First-principles data

crystal & symmetry & method & remark & m$_{e}$* [mₑ] \\
\hline
Ga$_{2}$Te$_{2}$Se & I4$_{1}$md & vdW-DF3-opt2 & - & 0.37 \\
InAlO$_{3}$ & R3m & WC & - & 0.26 \\
BeMg3S3Se & R3m & r²SCAN & doubtful & 0.42 \\
LiSiNO & Pmmn & BLYP & - & 0.44 \\
Ba$_{6}$SnS$_{8}$ & Fm-3m & GGA-PBEsol & - & 0.41 \\
Li$_{2}$MgBr$_{2}$Cl$_{2}$ & Cmmm & BLYP & - & 0.35 \\
PbSn$_{2}$ZnS$_{4}$ & Cm & r²SCAN-L & doubtful & 0.42 \\
BaMgAsH & P4/nmm & LDA & doubtful & 0.57 \\
AgCuIn$_{2}$Se$_{3}$S & P1 & HSE & - & 0.10 \\
BaCdOSe & P6$_{3}$mc & rMS-RPBEl & - & 0.21 \\
LiSrBi & P6$_{3}$/mmc & GGA-PBEsol & - & 0.33 \\
CaGa$_{4}$P$_{4}$S & R3m & r²SCAN & - & 0.18 \\
YScIn$_{2}$N$_{4}$ & P2/m & mBJ & - & 0.49 \\
Pb$_{2}$AuI$_{7}$ & P-1 & GGA-PBEsol & doubtful & 0.46 \\
K$_{2}$Na$_{2}$SSe & P4mm & LDA & - & 0.25 \\
ZnGa$_{2}$HfN$_{4}$ & I-42m & TASK & - & 0.37 \\
Sr$_{2}$GeSiN$_{4}$ & I-4 & TASK & doubtful & 1.54 \\
Li2GeI4 & C2/m & r²SCAN & - & 0.32 \\
Hf$_{2}$Rh$_{2}$AsP & P-4m2 & GGA-PBEsol & - & 0.31 \\
Cd2Hg2SSe3 & Pm & HSE & - & 0.07 \\
K$_{2}$ScBO$_{4}$ & I-4 & optPBE-vdW & - & 0.50 \\
BaSr7Si16 & Pm & r²SCAN & - & 0.43 \\
SrCdSSe & R3m & LDA (VWN) & - & 0.14 \\
SrBe$_{2}$PAs & I4mm & TM & - & 0.61 \\
NaLiRb2S2 & C2 & GGA-PBEsol & - & 0.30 \\
Ba$_{2}$HgSOBr$_{2}$ & Cm & r²SCAN & - & 0.62 \\
K$_{5}$AgO$_{2}$S & P4/mmm & GGA-PBEsol & - & 0.59 \\
Ge2As2S5 & P-3m1 & LDA & - & 0.25 \\
Sb3GaP4 & P3m1 & r²SCAN & - & 0.47 \\
NaMgZnBO$_{3}$Br$_{2}$ & R3 & vdW-DF-cx & - & 0.42 \\
Mg$_{2}$ZnCd$_{3}$Se$_{3}$Te$_{3}$ & Cm & WC & - & 0.09 \\
RbAgPbF$_{6}$ & P312 & r²SCAN & - & 0.98 \\